DFT results

compound & symmetry & functional & calculated band gap [eV] & measured \\
\hline
Re2BeB & Amm2 & r2SCAN & 0.0 & - \\
rhombohedral Li2PdH & R-3m, rhombohedral & r2SCAN & 0.0 & - \\
tetragonal RhPb2 & I4/mcm, tetragonal & r2SCAN+rVV10 & 0.0 & band gap = 0 eV (C16, a metal, no gap) \\
tetragonal ThZn2Al2 & I4/mmm, tetragonal & r2SCAN & 0.0 & - \\
TiSiSe4 & C2/m & HSE06 & 1.2 & - \\
tetragonal LiAg2IBr2 & I-4m2, tetragonal & r2SCAN+rVV10 & 2.2 & - \\
rhombohedral Li2HfCl6 & R-3, rhombohedral & HSE06 & 5.5 & - \\
tetragonal NaTlBa2Te4 & I-42m, tetragonal & HSE06 & 1.4 & - \\
monoclinic YCI & C2/m, monoclinic & HSE06 & 0.0 & band gap = 0 eV (a metal, no gap) \\
orthorhombic Ag3I2Cl & Imm2, orthorhombic & HSE06 & 2.5 & - \\
tetragonal LiOH & I4_1/acd, tetragonal & r2SCAN & 5.4 & - \\
monoclinic CaMgTi2O6 & P2_1/m, monoclinic & HSE06 & 3.8 & - \\